Compound; Case; Theory; Remark; Result
oxygen vacancy complexed with NH in the vicinity of the SiO2/InGaZnO4 interface (both amorphous, model 2); 0.5 Å into the a-InGaZnO4 from interface 1; HSE06 hybrid DFT; "one site in one model; this method missed its lab check"; isotropic N-14 hyperfine coupling of the atom with the most spin (charge state +1) 32.5 MHz
substitutional nitrogen (N_O) with additional fluorine near the a-Al2O3/a-InGaZnO4 heterointerface; 2.5 Å into the a-InGaZnO4 from interface 1; HSE06 hybrid DFT; "one site in one model; this method missed its lab check"; isotropic N-14 hyperfine coupling of the atom with the most spin (charge state +2) 25.8 MHz